Computed values

Compound & Symmetry & System & Functional & Remark & Electron band mass [m_e] & measured \\
\hline
CdLi2SiSe4 & No. 31 & - & DFT (LDA) & - & 0.20 & - \\
fluorotribromomethane & No. 62 & at 6 GPa & r²SCAN+D3(BJ) & doubtful & 2.80 & - \\
InAuGeS4 & No. 82 & - & TASK & - & 0.26 & - \\
PtLaSbO6 & No. 163 & - & DFT-PBEsol & - & 2.68 & - \\
ZnSnO2 & No. 11 & - & r²SCAN+rVV10 & - & 0.37 & - \\
ZrZnCu2SSe3 & No. 1 & - & mBJ & - & 0.71 & - \\
C8H12N4 & No. 2 & +1.2% axial strain in the [001] direction & HSE06+D3 & - & 3.17 & - \\
SrBa3Ge2O8 & No. 38 & under +1.5% shear between [100] and [010] & DFT (r2SCAN) & - & 0.43 & - \\
BaKTeF & No. 129 & - & DFT-PBEsol & - & 0.59 & - \\
InGa6P4As3 & R3m & - & HLE17 & - & 0.07 & - \\
RbCl2 & No. 139 & - & hybrid DFT (HSE06) & - & 1.43 & - \\
RbCdCl2Br & P4/mmm & - & r²SCAN+D3(BJ) & - & 0.25 & - \\
TiHfCd2O6 & No. 146 & +1.5% axial strain in the [0001] direction & DFT (r2SCAN) & - & 0.89 & - \\
Mg2HgS2Te & Cmc21 & - & HLE17 & - & 0.29 & - \\
ordered In0.25Ga0.75S & No. 160 & at 4 GPa & rev-vdW-DF2 & doubtful & 0.47 & - \\
C8H9FN2O3 & P-1 & - & r²SCAN+D4 & doubtful & 4.08 & - \\
Ag2Ba2Te2Se & No. 12 & - & OFR2 & - & 0.51 & - \\
silicon(IV) oxide & No. 4 & under +4.5% shear between [100] and [010] & DFT (LDA) & - & 0.66 & SiO2 (amorphous): electron mass 0.5 m_e (film, tunnelling effective mass, thermally grown thin oxide, Fowler-Nordheim tunnelling) \\
C22H32Se4 & No. 2 & same cell size and shape as C22H32S4 & SCAN+rVV10 & doubtful & 3.71 & - \\
C8H2F4Se4 & No. 12 & at 4.5 GPa & r²SCAN+D3(BJ) & doubtful & 1.68 & - \\
ordered GaSe0.75S0.25 & No. 8 & under +0.75% shear between [010] and [100] & r²SCAN+D3(BJ) & doubtful & 0.39 & - \\
RbTiPO5 & Pna21 & at 2.5 GPa & DFT (r2SCAN) & doubtful & 2.23 & - \\
In4PAs2Sb & I-4 & - & mTASK & - & 0.04 & - \\
Sn2ZrSSe5 & No. 156 & - & DFT (LDA) & - & 0.41 & - \\